Crystal; Symmetry; System; Theory; Remark; Result
monoclinic Y2Sc4O9; Cm; neutral O_i defect, 30-atom host supercell, chemical potentials taken from the elemental phases; TM; doubtful: it includes the strain energy of another functional's geometry; energy of formation 1.0 eV
tetragonal La5Au(1 1 0) slab; P4/mmm; film 10.5 angstroms in thickness; r²SCAN; -; "average distance from each atom to its closest neighbor 3.323 Å; distance between the top and bottom atomic planes of the slab 8.099 Å; shortest nearest-neighbor distance 3.079 Å"
tetragonal MgLa2Rh4Si3; P-4m2; neutral Rh_Si defect (5-fold site), 30 atoms/cell; r²SCAN; -; "mean radial displacement of the defect's first coordination shell (positive outward) 0.107 Å; largest displacement magnitude among host-lattice atoms 0.456 Å"
cubic Li2PtH6(1 1 1) slab; Fm-3m; film 11.4 angstroms in thickness; r²SCAN; -; surface energy 0.2 J m-2
In2Ga2Al3N7; Cm; Ge substituting for Al (site 3 of 3), 1 in 6; r²SCAN; -; substitution energy E_sub 4.1 eV
triclinic Ti4Ir3; P-1; neutral V_Ir defect (site 3 of 3), 28 atoms/cell; PBEsol; -; DOS near E_F (about ±0.4 eV) 0.819 states/eV per atom
pilsenite (Bi4Te3); -; Ti_Bi defect (3-fold site), 1 in every 16 substituted; r²SCAN; -; "a 4.472 Å; c 42.15 Å; ⟨d⟩ from the doped site to its 3 NNs 2.987 Å; volumetric strain based on volume per atom -3.309 %"
trigonal CaYNi2As2; P-3m1; neutral V_As defect, 24 atoms/cell; WC; -; DOS near E_F (about ±0.4 eV) 0.615 states/eV per atom